First-principles data

the aqueous cleavage of the Si-O bond of SiF3-OSiH3 (a cluster model of SiO2) by water, 2 further explicit waters, in pure water, associative path / DLPNO-CCSD(T)/CBS//B3LYP-D4 plus ωB97M-V/SMD solvation (remark: this method missed its lab check; the change with temperature is unreliable) / log10 of the Eyring rate constant per bond (s⁻¹) in pure water at 80 °C 5.0 / log10 of the Eyring rate constant per bond (s⁻¹) in pure water at 160 °C 4.8
Si–O bond cleavage in Si(OH)2F-OSiH3 (a cluster model of SiO2) by HF2⁻ in aqueous solution, microsolvated with 1 extra H2O, 1 mol·L⁻¹ etchant, associative (via adduct) / PBE0-D3(BJ)/SMD//B3LYP-D4 (remark: this method missed its lab check; the change with temperature is unreliable; with so few waters the barrier may be far off) / log10 of the pseudo-first-order Eyring rate constant per bond in s⁻¹ at 80 °C and 1 mol/L etchant 6.0
cleavage of the Si–O bond by H3PO4 in water for the Si(OH)3-OSi(OH)2F cluster model of SiO2, with 3 extra explicit water molecules and 1 M etchant, via an associative route / r²SCAN-D4/SMD//B3LYP-D4 (remark: this method missed its lab check; the change with temperature is unreliable) / log10 of the pseudo-first-order Eyring rate constant per bond in s⁻¹ at 80 °C and 1 mol/L etchant 2.1 / log10 of the pseudo-first-order Eyring rate constant per bond in s⁻¹ at 160 °C and 1 mol/L etchant 1.8
aqueous-phase reaction Al(OH)2(H2O)-NHAl(OH)2(H2O) + H2O2 breaking the Al-N bond but not the O-O bond of H2O2 (cluster model of AlN), 3 extra explicit H2O, [etchant] = 1 M, incoming ligand coordinates to the metal first / r²SCAN-D4/SMD//B3LYP-D4 (remark: this method missed its lab check; the change with temperature is unreliable; the metal has fewer neighbors than in many solids, so may react far more easily than its film; the metal may hold too few waters; ωB97M-V's barriers on metals are below measured ones; forms with a further bridge, which can be much lower, were left out) / log10 of the pseudo-first-order Eyring rate constant per bond in s⁻¹ at 80 °C and 1 mol/L etchant 3.3
cleavage of the Si–O bond by H3PO4 in water for the Si(OH)3-OSiH3 cluster model of SiO2, with 6 extra explicit water molecules and 1 M etchant, via an associative route / PBE0-D3(BJ)/SMD//B3LYP-D4 (remark: this method missed its lab check; the change with temperature is unreliable) / log10 of the pseudo-first-order Eyring rate constant per bond in s⁻¹ at 80 °C and 1 mol/L etchant 0.6 / log10 of the pseudo-first-order Eyring rate constant per bond in s⁻¹ at 160 °C and 1 mol/L etchant 1.1
aqueous Si-O scission with F⁻ as the etching species (Si(GeH3)3-OH cluster for SiGe), with 3 extra explicit water molecules and 1 M etchant, via an associative route / r²SCAN-D4/SMD//B3LYP-D4 (remark: this method missed its lab check; the change with temperature is unreliable) / log10 of the pseudo-first-order Eyring rate constant per bond in s⁻¹ at 80 °C and 1 mol/L etchant -0.5
Ge–Ge bond scission in Ge(GeH3)2(OH)-GeH3 (Ge cluster model) by aqueous OH⁻ in the presence of N(CH3)4⁺, with 3 extra waters treated explicitly, 1 mol L⁻¹ preassembled etchant, direct pathway involving no adduct / LC-ωPBE-D3(BJ)/SMD//B3LYP-D4 (remark: this method missed its lab check; the change with temperature is unreliable; ωB97M-V's barriers for Ge and SiGe are far above those from measured etch rates) / common logarithm of the transition-state theory (TST) rate per bond per second with 1 molar pre-associated etchant at 80 °C -0.8
the aqueous oxidation of the Si-Si bond of Si(OH)3-SiH2SiH3 (a cluster model of silicon) by peracetic acid, 3 further explicit waters, etchant at 1 mol/L, multistep oxidation / ωB97M-V/C-PCM//B3LYP-D4 (remark: this method missed its lab check; the change with temperature is unreliable) / log10 of the pseudo-first-order Eyring rate constant per bond in s⁻¹ at 80 °C and 1 mol/L etchant -0.5
aqueous cleavage of the Si-O bond of SiH(SiH3)2-OH (a cluster model of silicon) by OH⁻, with 3 extra explicit water molecules and 1 M etchant, via an associative route / ωB97M-V/C-PCM//B3LYP-D4 (remark: this method missed its lab check; the change with temperature is unreliable) / log10 of the pseudo-first-order Eyring rate constant per bond in s⁻¹ at 80 °C and 1 mol/L etchant 5.2
the aqueous cleavage of the Ge-O bond of Ge(OH)3-OGe(OH)3 (a cluster model of GeO2) by H3PO4, 4 further explicit waters, etchant at 1 mol/L, associative path / ωB97M-V/C-PCM//B3LYP-D4 (remark: this method missed its lab check; the change with temperature is unreliable) / log10 of the pseudo-first-order Eyring rate constant per bond in s⁻¹ at 80 °C and 1 mol/L etchant 4.6 / log10 of the pseudo-first-order Eyring rate constant per bond in s⁻¹ at 160 °C and 1 mol/L etchant 3.7
Si-O bond cleavage in SiF3-OH by H2PO4⁻ in aqueous solution, with 3 extra explicit water molecules and 1 M etchant, via an associative route / LC-ωPBE-D3(BJ)/SMD//B3LYP-D4 (remark: this method missed its lab check; the change with temperature is unreliable) / log10 of the pseudo-first-order Eyring rate constant per bond in s⁻¹ at 80 °C and 1 mol/L etchant 5.8 / log10 of the pseudo-first-order Eyring rate constant per bond in s⁻¹ at 160 °C and 1 mol/L etchant 7.1
Si–O bond cleavage in Si(OSiH3)F2-OSiH3 (a cluster model of SiO2) by HF2⁻ in aqueous solution, microsolvated with 1 extra H2O, 1 mol·L⁻¹ etchant, associative (via adduct) / r²SCAN-D4/SMD//B3LYP-D4 (remark: this method missed its lab check; the change with temperature is unreliable; with so few waters the barrier may be far off) / log10 of the pseudo-first-order Eyring rate constant per bond in s⁻¹ at 80 °C and 1 mol/L etchant 6.8
the aqueous cleavage of the Si-O bond of SiF3-OSi(OH)3 (a cluster model of SiO2) by HF, no further explicit waters, etchant at 1 mol/L, associative path / LC-ωPBE-D3(BJ)/SMD//B3LYP-D4 (remark: this method missed its lab check; the change with temperature is unreliable) / log10 of the pseudo-first-order Eyring rate constant per bond in s⁻¹ at 80 °C and 1 mol/L etchant -3.1
aq. H2O2 oxidation of In(OH)2(H2O)-AsH2 (In-As bond, InAs cluster model), 4 additional explicit water molecules, 1 M etchant, stepwise oxidation / LC-ωPBE-D3(BJ)/SMD//B3LYP-D4 (remark: this method missed its lab check; the change with temperature is unreliable; B3LYP-D4 and ωB97M-V disagree, so the saddle may be misplaced; the metal has fewer neighbors than in many solids, so may react far more easily than its film; the metal may hold too few waters; ωB97M-V's barriers on metals are below measured ones) / log10 of the pseudo-first-order Eyring rate constant per bond in s⁻¹ at 80 °C and 1 mol/L etchant -7.7
the aqueous cleavage of the Si-C bond of Si(OH)2-CH2 in the ring Si(OH)2CH2(SiH2CH2) (a cluster model of SiC or SiCO) by OH⁻, 3 further explicit waters, etchant at 1 mol/L, associative path / LC-ωPBE-D3(BJ)/SMD//B3LYP-D4 (remark: this method missed its lab check; the change with temperature is unreliable) / log10 of the pseudo-first-order Eyring rate constant per bond in s⁻¹ at 80 °C and 1 mol/L etchant 2.8
splitting of Si(OSiH3)2(CH3)–OSiH3 (a cluster mimicking low-k organosilica) at the Si–O bond by HF and H3O⁺ acting together in water, 3 more waters included explicitly, 1 mol dm⁻³ etchant with its components already associated, proceeds associatively / ωB97M-V/C-PCM//B3LYP-D4 (remark: this method missed its lab check; the change with temperature is unreliable) / common logarithm of the transition-state theory (TST) rate per bond per second with 1 molar pre-associated etchant at 80 °C -3.7
aqueous cleavage of the Si-Si bond of SiH(NH2)2-SiH3 (a cluster model of silicon-rich nitride) by F⁻, with 3 extra explicit water molecules and 1 M etchant, via an associative route / ωB97M-V/C-PCM//B3LYP-D4 (remark: this method missed its lab check; the change with temperature is unreliable) / log10 of the pseudo-first-order Eyring rate constant per bond in s⁻¹ at 80 °C and 1 mol/L etchant 3.6
the aqueous cleavage of the In-O bond of In(OH)2(H2O)-OZn(OH)(H2O)2 (a cluster model of an oxide of In, Ga, Zn or Sn, such as IGZO or ITO) by oxalic acid, 3 further explicit waters, etchant at 1 mol/L, a path on which the metal first binds the new group / ωB97M-V/C-PCM//B3LYP-D4 (remark: this method missed its lab check; the metal has fewer neighbors than in many solids, so may react far more easily than its film; the metal may hold too few waters; ωB97M-V's barriers on metals are below measured ones; forms with a further bridge, which can be much lower, were left out) / log10 of the pseudo-first-order Eyring rate constant per bond in s⁻¹ at 25 °C and 1 mol/L etchant 3.5
the aqueous cleavage of the Ti-N bond of Ti(OH)3-NHTi(OH)3 (a cluster model of the oxidised surface of a nitride of Ti) by water (helped by NH3), 3 further explicit waters, etchant at 1 mol/L, hydrolysis / LC-ωPBE-D3(BJ)/SMD//B3LYP-D4 (remark: this method missed its lab check; the change with temperature is unreliable; the metal has fewer neighbors than in many solids, so may react far more easily than its film; the metal may hold too few waters; ωB97M-V's barriers on metals are below measured ones; forms with a further bridge, which can be much lower, were left out) / log10 of the pseudo-first-order Eyring rate constant per bond in s⁻¹ at 80 °C and 1 mol/L etchant 9.5
the aqueous cleavage of the Si-N bond of SiF3-N(CH3)2 (a cluster model of SiCN) by OH⁻, 3 further explicit waters, etchant at 1 mol/L, associative path / ωB97M-V/C-PCM//B3LYP-D4 (remark: this method missed its lab check; the change with temperature is unreliable; ωB97M-V's Si-N barriers are far below those from measured etch rates) / log10 of the pseudo-first-order Eyring rate constant per bond in s⁻¹ at 80 °C and 1 mol/L etchant 4.5
the aqueous cleavage of the Si-N bond of Si(OSiH3)2(NH2)-NHSiH3 (a cluster model of silicon oxynitride) by two HF, 3 further explicit waters, etchant at 1 mol/L, its parts already together, associative path / ωB97M-V/C-PCM//B3LYP-D4 (remark: this method missed its lab check; the change with temperature is unreliable; probably overstates the barrier, as another protonated group would leave first; rough, as its top isn't a saddle; ωB97M-V's Si-N barriers are far below those from measured etch rates) / common logarithm of the transition-state theory (TST) rate per bond per second with 1 molar pre-associated etchant at 80 °C 9.3
In-O bond breaking by H2O2(aq), without O-O scission, in In2O3 modeled as an InCl2(H2O)-OIn(OH)2(H2O) cluster, 3 extra explicit H2O, [etchant] = 1 M, incoming ligand coordinates to the metal first / ωB97M-V/C-PCM//B3LYP-D4 (remark: this method missed its lab check; the change with temperature is unreliable; the metal has fewer neighbors than in many solids, so may react far more easily than its film; the metal may hold too few waters; ωB97M-V's barriers on metals are below measured ones; forms with a further bridge, which can be much lower, were left out) / log10 of the pseudo-first-order Eyring rate constant per bond in s⁻¹ at 80 °C and 1 mol/L etchant 6.4
aqueous cleavage of the Ge-O bond of Ge(GeH3)(OH)2-OGeH3 (a cluster model of germanium's native oxide) by HF with H3O⁺, 3 more waters included explicitly, 1 mol dm⁻³ etchant with its components already associated, proceeds associatively / ωB97M-V/C-PCM//B3LYP-D4 (remark: this method missed its lab check; the change with temperature is unreliable) / common logarithm of the transition-state theory (TST) rate per bond per second with 1 molar pre-associated etchant at 80 °C 8.1
the aqueous cleavage of the Hf-O bond of Hf(OH)3-OY(OH)2(H2O) (a cluster model of doped or mixed HfO2) by HCl, 3 further explicit waters, etchant at 1 mol/L, its parts already together, a path on which the metal first binds the new group / LC-ωPBE-D3(BJ)/SMD//B3LYP-D4 (remark: this method missed its lab check; the change with temperature is unreliable; the metal has fewer neighbors than in many solids, so may react far more easily than its film; the metal may hold too few waters; ωB97M-V's barriers on metals are below measured ones; forms with a further bridge, which can be much lower, were left out) / common logarithm of the transition-state theory (TST) rate per bond per second with 1 molar pre-associated etchant at 80 °C 3.5